First-principles data

When the O atom (of those within 4 Å) whose 1s level changes most at an O vacancy (charge 0) in amorphous InGaZnO4 is calculated with LAK with a full core hole on r²SCAN geometries (remark: such values missed their lab check; a learned potential made the glass; some sites may ionize in a larger cell; some sites include a lasting rearrangement of the glass), the mean O K-edge absorption threshold energy over the 6 sites coordinated to 2 In and 1 Ga (defined at 0.25 Mb, 1 eV broadening, energy axis calibrated on the measured ZnO peak) is 531.52 eV, the arithmetic mean of the oxygen K-edge onsets of the 8 sites with bonds to 2 indium, 1 gallium and 1 zinc atoms (defined at 0.25 Mb, 1 eV spectral broadening, energy axis calibrated with the measured ZnO peak) is 531.63 eV, the mean O K-edge absorption threshold energy over the 3 sites coordinated to 2 In and 2 Zn (defined at 0.25 Mb, 1 eV broadening, energy axis calibrated on the measured ZnO peak) is 531.46 eV, the mean O K-edge absorption threshold energy over the 3 sites coordinated to 3 In and 1 Ga (defined at 0.25 Mb, 1 eV broadening, energy axis calibrated on the measured ZnO peak) is 531.49 eV, the mean O K-edge absorption threshold energy over the 4 sites coordinated to 1 In and 2 Ga (defined at 0.25 Mb, 1 eV broadening, energy axis calibrated on the measured ZnO peak) is 531.62 eV and the arithmetic mean of the oxygen K-edge onsets of the 7 sites with bonds to 1 indium, 1 gallium and 1 zinc atoms (defined at 0.25 Mb, 1 eV spectral broadening, energy axis calibrated with the measured ZnO peak) is 531.56 eV.